Calculations on a Mg atom occupying a Zn lattice site adjacent to an Al atom occupying a Zn lattice site (Mg_{Zn}–Al_{Zn}) in B4 zinc monoxide (net charge +1 e) with r2SCAN meta-GGA (remark: such values missed their lab check, which had only other elements) yield an initial-state Zn 2p BE shift vs. the perfect crystal (avg. of 4 atoms, 2.8 Å from defect center) of 0.58 eV, a ΔEB(Zn 2p) w.r.t. perfect bulk (initial-state approx., 1 atom, 4.0 Å from defect center) of 0.54 eV and an initial-state Zn 2p BE shift vs. the perfect crystal (avg. of 2 atoms, 4.6 Å from defect center) of 0.53 eV.